DFT results

SrSc$_4$Ni$_5$ (P4/mmm, no. 123); MACE-MPA-0 (machine-learned potential); formation energy per atom: -0.4 eV atom⁻¹
ordered Cd$_{0.25}$Hg$_{0.75}$S$_{0.5}$Te$_{0.5}$ (11$\bar{2}$0) surface (R3m, no. 160), 4.4 Å thick film; HISS; E$_{vac}$ − E$_{VBM}$: 6.1 eV
ordered In$_{0.8}$Ga$_{0.2}$As$_{0.8}$Sb$_{0.2}$ (Cm, no. 8); r²SCAN+SOC; calculated occupied-unoccupied gap: 0.026 eV
Ti$_5$Pd (Cmmm, no. 65), substitutional tungsten on the titanium site (site 3 of 3), W doping level: 10%; TPSS; average DOS within approximately ±0.4 eV of the Fermi level: 1.225 states/eV per atom